First-principles data

reaction TiI4(g) + 3/2 [AlI3]2(g) + 13/2 H2(g) → Al3Ti(s) + 13 HI(g) | RPBE//rev-vdW-DF2 (remark: this method missed its lab check, putting depositions too far uphill) | reaction energy from total electronic energies 11.79 eV | reaction free energy at 200 °C with each gas at 1 bar 8.56 eV | reaction free energy at 300 °C with each gas at 1 bar 7.97 eV | reaction free energy at 400 °C with each gas at 1 bar 7.40 eV
molecular O2 at an interstitial site in a-InGaZnO4 generated with a cooling rate of 3 K/ps, site adjoining a void, optimized at q = 0 to O2 of spin multiplicity 3, one O with a 2.58 Å bond to In, the other with no M–O bond | DD-PBE0 (remark: a learned potential made the glass; not checked against measurements, and a related check on crystals missed; one site in one model) | transition level (0/2-) below E_c 1.23 eV | acceptor level (0/1-) below E_c 1.38 eV | double acceptor level (1-/2-) below E_c 1.08 eV
electron-attachment-induced dissociation of gaseous SnCl3(O2CH) into Cl and isomerized SnCl2(O2CH)⁻ | r2SCAN-D4//ωB97X-D3(BJ) (remark: not checked against measurements) | thermochemical threshold at 0 K -0.41 eV
bare rutile SnO2(110), ordered monolayer of the phosphonic acid C18H39O3P (R-PO(OH)2 → RPO3H* + H*, R = octadecyl, H* on a surface anion), 4.66 molecules/nm², 2 per cell | rev-vdW-DF2 (remark: this kind of calculation missed its lab check; sensitive to the slab's thickness; not every molecule is bonded to the surface; protons moved, so the layer isn't quite the equation's product) | film thickness from the topmost atom of the uncoated substrate to the topmost atom of the monolayer, ignoring hydrogen 20.8 Å
a regular Ga-O bond near the interface of amorphous Al2O3 on amorphous In3GaZn2O8, 0.4 Å into the amorphous Al2O3 from interface 1, total charge 0, reaction: Ga-O + NH3 → Ga-NH2 + H-O | r2SCAN+rVV10 (remark: one path at one site in one model; a doubtful saddle; no saddle lies above both ends; the products have a lower arrangement; not checked against measurements) | activation energy for the reverse reaction, E_a,r 0.00 eV
RuSi (ruthenium monosilicide) [No. 221], γ-line for a rigid shift of 1/2[11-1] on the (112) plane | RPBE on r2SCAN geometries (remark: not checked against measurements; the energy rises all the way to the end) | unstable stacking-fault energy, relaxed only along the normal 1666 mJ/m²
AlMe3 adsorbed on β-Si3N4(0001) with 6.0 F and 6.0 NH per nm², not dissociated, surface concentration 0.67E14 cm-2 | ωB97M-V//r2SCAN+rVV10 (remark: not checked against measurements; at best metastable, as a reacted form is lower in r2SCAN+rVV10) | adsorption energy relative to ½ Al2Me6 -0.25 eV
Pca2_1 Hf0.5Zr0.5O2 (011) slab in vacuum (8 cation layers), polar axis c, Hf and Zr in alternate planes, with 1 × (3 O replaced by 2 N) on each face per 37 Å² cell | r2SCAN+rVV10 (remark: not checked against measurements) | average bond length of 2-fold coordinated O at the negative polar surface 2.04 Å | Bader charge averaged over O atoms bound to 2 cations on the face with negative polarization charge -1.33 e | average bond length of 3-fold coordinated O at the negative polar surface 2.12 Å | Bader charge averaged over O atoms bound to 3 cations on the face with negative polarization charge -1.32 e
(101) surface of α-cristobalite SiO2 with 4.9 Q³ silanols/nm², band of the symmetric N-C stretch of CH3 bonded to N (mixed with the rock of CH3 bonded to N; 2 modes per cell) at the reacting site after the step O-H* + HfCp(NMe2)3 → O-Hf(C5H5)(NMe2)2* + HNMe2, supercell cross-section 1.6 nm² | r2SCAN+rVV10 (remark: such values missed their lab check in r2SCAN+rVV10; the product may have lower forms) | intensity-weighted band centre (harmonic) 947 cm-1 | ω_harm (D in place of H) 834 cm-1
Pd_Ta substitutional defect in amorphous Ta50Si20N30, mean of the per-site values | PBEsol on r2SCAN geometries (remark: not checked against measurements; a learned potential made the glass) | substitutional defect formation energy (bulk Pd and bulk Ta reservoirs) 1.11 eV
amorphous Al2O3 with 7.2 OH per 100 Å² of surface, reaction O-H* + Mo(NtBu)2(NMe2)2 → O-Mo(NtBu)(NHtBu)(NMe2)2* (Mo(NtBu)2(NMe2)2 = bis(tert-butylimido)bis(dimethylamido)molybdenum), simulation cell cross-section 2.22 nm² | r2SCAN+rVV10 (remark: one patch of a glass that a learned potential made; the slab has a lower form) | H–N separation at the saddle point for the bond that forms 1.29 Å | Mo–O separation at the saddle point for the bond that forms 2.07 Å | d_TS(O–H) of the bond cleaved in the reaction 1.18 Å | lower bound on the imaginary frequency of the transition state 239 cm-1
Pt_n (n = 6) on O-precovered Ru(0001) (¼ ML O in hcp hollows, 2×2 periodicity) | r2SCAN+rVV10 (remark: the slab's magnetism may be an artefact; this method missed its lab check; reactions weren't searched for, so a lower one may exist) | energy difference E(surface bonds broken) − E(lowest intact form) -0.59 eV
surface-hydroxylated m-HfO2(-111) (2.3 OH_t and 2.3 OH_br per nm²), Cl atom (in C10H10ClHf; bonded to Hf, and to Hf of the surface) of the adsorbed product of the step O-H* + HfCp2Cl2 → O-Hf(C5H5)2Cl* + HCl, adsorbate coverage of 0.76 per nm² | r2SCAN+rVV10 (remark: the product may have lower forms) | chlorine–hafnium bond length 2.50 Å | chlorine–hafnium bond distance to the surface 2.77 Å | height relative to the topmost heavy atom of the surface before adsorption 1.1 Å
silicon (111) surface with one Si–H bond per top-layer atom, reaction Si-H* + SiCl4 → Si-SiCl3* + HCl (ligand exchange on a hydrogen-ended surface), slab area 1.15 nm² per cell | transition-state theory on HSE06-D3(BJ)//r2SCAN+rVV10 with a ωB97M-V cluster correction (remark: not checked against measurements) | decadic logarithm of the unimolecular rate constant (s⁻¹) for reaction of the adsorbed complex at 300 °C -12.4 | decadic logarithm of the unimolecular rate constant (s⁻¹) for reaction of the adsorbed complex at 400 °C -8.7
unmodified silver (111), ordered monolayer of the carboxylic acid C9H18O2 (R-COOH → RCOO* + ½ H2, R = octyl), 3.97 molecules/nm², 2 per cell | r2SCAN+rVV10 on rev-vdW-DF2 geometries (remark: not checked against measurements) | energy of reaction per attached molecule starting from the unfunctionalised substrate and the gas (negative if downhill) -1.05 eV | Φ_bare 4.55 eV
cyclo[CH2CH2CH2CH2CH2] adsorbed on Ni-terminated δ-Ni2Si(100) (axes b < a < c) | RPBE//rev-vdW-DF2 (remark: the same calculation in rev-vdW-DF2 missed its lab check) | E_ad (negative = bound) 0.10 eV | formation energy referenced to gas-phase CH4 and H2 4.20 eV